Simulation summary

Formula	System	Method	Result
isolated neutral B–Sr atom pair	lowest electronic state found, positive when Sr carries the partial positive charge	scalar-relativistic r²SCAN	dipole moment (0.125 Å apart) 0.18 D; dipole moment (0.15 Å apart) 0.06 D; dipole moment (0.2 Å apart) 0.01 D; dipole moment (0.25 Å apart) 0.06 D; dipole moment (0.3 Å apart) -0.26 D; dipole moment (0.35 Å apart) -0.57 D
isolated neutral Ne–Mn atom pair	lowest electronic state found, positive when Mn carries the partial positive charge	scalar-relativistic r²SCAN	dipole moment (2.6 Å apart) -1.01 D; dipole moment (2.8 Å apart) -0.74 D; dipole moment (3 Å apart) -0.51 D; dipole moment (3.25 Å apart) -0.30 D
isolated neutral Cr–Fe atom pair	lowest electronic state found, positive when Fe carries the partial positive charge	scalar-relativistic r²SCAN	dipole moment (1.1 Å apart) -0.79 D; dipole moment (1.2 Å apart) -0.94 D; dipole moment (1.3 Å apart) -0.88 D; dipole moment (1.4 Å apart) -0.83 D; dipole moment (1.5 Å apart) -0.82 D; dipole moment (1.6 Å apart) -0.83 D
gaseous Ta(NH2)	name: amidotantalum	ωB97M-V without VV10//ωB97X-D3(BJ)	dipole moment 0.78 D
gaseous PdOF	name: fluorooxopalladium	ωB97M-V without VV10//ωB97X-D3(BJ)	dipole moment 1.85 D
gaseous Ni(NH2)	name: amidonickel	ωB97M-V without VV10//ωB97X-D3(BJ)	dipole moment 2.28 D
gaseous Rh(Me-amd)(CO)2	Me-amd: N,N'-dimethylacetamidinate	PBE0-D3(BJ)	dipole moment 3.95 D; HOMO energy -5.97 eV; calculated HOMO-LUMO gap 4.67 eV; zero-point energy 390.4 kJ/mol; standard entropy at 298 K 491 J/(mol K)
gaseous [BCl2(NEt2)]2	-	PBE0-D3(BJ)	dipole moment 1.60 D; HOMO energy -8.05 eV; calculated HOMO-LUMO gap 7.78 eV; zero-point energy 788.8 kJ/mol; standard entropy at 298 K 564 J/(mol K); harmonic wavenumber of the strongest infrared band 860 cm-1
gaseous InMe3(NHMe2)	name: (dimethylamine)trimethylindium	ωB97M-V without VV10//ωB97X-D3(BJ)	dipole moment 4.04 D
gaseous WO2Me2	-	PBE0-D3(BJ)	dipole moment 3.85 D; HOMO energy -8.76 eV; calculated HOMO-LUMO gap 6.38 eV; zero-point energy 201.7 kJ/mol; standard entropy at 298 K 364 J/(mol K); harmonic wavenumber of the strongest infrared band 1017 cm-1
gaseous Ru(CH3)Cp(CO)2	-	PBE0-D3(BJ)	dipole moment 3.34 D; HOMO energy -6.70 eV; calculated HOMO-LUMO gap 6.01 eV; zero-point energy 365.4 kJ/mol; standard entropy at 298 K 435 J/(mol K)
gaseous [BCl2Br]2	-	PBE0-D3(BJ)	dipole moment 0.04 D; HOMO energy -8.66 eV; calculated HOMO-LUMO gap 6.71 eV; zero-point energy 38.5 kJ/mol; standard entropy at 298 K 471 J/(mol K); harmonic wavenumber of the strongest infrared band 893 cm-1
an isolated pair of neutral Li and Pb atoms	lowest electronic state found, positive if the Pb end is positive	scalar-relativistic r²SCAN	dipole moment (0.125 Å apart) -0.09 D; dipole moment (0.15 Å apart) -0.10 D; dipole moment (0.2 Å apart) -0.19 D; dipole moment (0.25 Å apart) -0.36 D; dipole moment (0.3 Å apart) -0.52 D; dipole moment (0.35 Å apart) -0.56 D
gaseous SiH2ClOCH3	-	ωB97X-D3(BJ)	dipole moment 1.58 D
gaseous SiMe(OMe)3	name: trimethoxy(methyl)silane	ωB97M-V without VV10//ωB97X-D3(BJ)	dipole moment 1.18 D
gaseous Ga(C10H18N3)H2 (C10H18N3 has SMILES CN(C)Cc1ccc(CN(C)C)[n-]1)	from the crystal with space group P21/c, 4 formula units per primitive cell, hypothetical packing copied from the Al analogue	rev-vdW-DF2	dipole moment 1.68 D; mean Ga-N bond length 2.243 Å